Crystal & Symmetry & System & Theory & Remark & Result \\
\hline
rock-salt PbSe & - & point defect Ruᵢ, under the most favourable growth conditions for the dopant, Δμ_Ru = 0 eV relative to the elemental phase & r2SCAN+rVV10 with HSE06 band edges & a lower state may be missing; the defect may not keep this charge in a larger cell; not checked against measurements & formation energy with Fermi level at valence band top (charge +4) 2.48 eV \\
Zn2SnO4 & P4122 & As on O's site, on the 8d site with 3 Zn + 1 Sn neighbours at a mean 2.04 Å, in the growth that favours it most, with chemical potentials relative to the elements of 0 eV for As and -2.62 eV for O & r2SCAN with HSE06 band edges & a lower state may be missing; an unsure finite-size correction; not checked against measurements & formation energy with Fermi level at valence band top (charge +7) -5.83 eV; formation energy with Fermi level at valence band top (charge +5) -5.96 eV \\
HfZrO₄ & P1̄, #2 & point defect Sc_Zr, atomically ordered alloy, growth limit most favourable to defect formation, scandium and zirconium chemical potentials of -8.01 and -9.04 eV, respectively, measured from the elements & r2SCAN with HSE06 band edges + a polaron self-interaction correction & not checked against measurements & formation energy with Fermi level at valence band top (charge 0) 1.68 eV \\
luzonite Ga₃AlAs₄ & - & point defect Au_Al, atomically ordered alloy, growth limit most favourable to defect formation, gold and aluminum chemical potentials of 0 and -1.17 eV, respectively, measured from the elements & r2SCAN with HSE06 band edges & not checked against measurements & formation energy with Fermi level at valence band top (charge -1) 2.21 eV; formation energy with Fermi level at valence band top (charge -2) 3.08 eV; formation energy with Fermi level in mid gap 1.38 eV \\